Computed values

crystal  space group  functional  net spin moment with SOC [μB per formula unit]
TaV3Ga2C2  P3m1  DFT (r2SCAN)  0.40
CdNp4O12  P-1  DFT (r2SCAN)  3.75
Ni2TaAl  P6_3/mmc  DFT (r2SCAN)  0.20
Tl2Fe2Br7  Cm  r2SCAN+U+rVV10  0.99
Y2ScAuO  P4/mmm  DFT (r2SCAN)  0.19
La4GaNTe  Cmcm  r2SCAN+rVV10  0.21
Rb2NaU2O7  Cmcm  r2SCAN+U  0.94
Ta4Ru5Ga  P4/mmm  DFT (r2SCAN)  0.78
Ni9Al2Te  P4/mmm  DFT (r2SCAN)  1.95
Rb2YTe3O12  R-3m  DFT (r2SCAN)  1.00
Sr6Bi2AsS  P21/c  r2SCAN+rVV10  0.97
Sc8CuTe3  Pm  DFT (r2SCAN)  0.08